First-principles data

DFT-r2SCAN predicts that Ba3O4(001) surface (I4/mmm, #139) has an E_surf of 0.29 J m⁻².
DFT-r2SCAN predicts that Ga4O8Sn(20-1) surface (C2/m, #12) has an E_surf of 0.83 J m⁻².
DFT-r2SCAN gives Al7C7NaY2(10-10) surface (P-3m1, #164) an E_surf of 1.85 J m⁻².
DFT-r2SCAN gives HfO12SnW2Y2(001) surface (P2, #3) (remark: perhaps lowered by a distortion) an E_surf of 1.00 J m⁻².
r²SCAN+rVV10 gives alpha-elemental mercury(0001) surface an E_surf of 0.63 J m⁻².
DFT-r2SCAN gives CoCuPt2(0001) surface (R-3m, #166) an E_surf of 1.49 J m⁻².
DFT-r2SCAN gives AsGeTh2(10-14) surface (R-3m, #166) an E_surf of 0.91 J m⁻².
DFT-PBEsol gives MoN3TiV(11-20) surface (R3, #146) an E_surf of 3.13 J m⁻².
DFT-r2SCAN predicts that B3Co2NiTaW2(110) surface (P21/c, #14) (no spin) has an E_surf of 3.63 J m⁻².
DFT-r2SCAN gives Ru3V(30-31) surface (P63/mmc, #194) an E_surf of 2.75 J m⁻².
DFT-r2SCAN gives the (20-1) surface of BaGd7Sc8O15F (Cm) (another cut) (remark: may be polar) an E_surf of 0.82 J m⁻².
DFT-r2SCAN predicts that ClO5YZr2(100) surface (P21/c, #14) has an E_surf of 0.06 J m⁻².
DFT-r2SCAN predicts that CMoNZr2(111) surface (P4/nmm, #129) has an E_surf of 2.24 J m⁻².
r²SCAN+rVV10 gives In4Mg3(10-11) surface (R-3, #148) an E_surf of 0.66 J m⁻².
r²SCAN+rVV10 predicts that BiKTe2(10-11) surface (R-3m, #166) has an E_surf of 0.41 J m⁻².
DFT-r2SCAN predicts that the (110) surface of MgBeS2 (Pna21) has an E_surf of 0.55 J m⁻².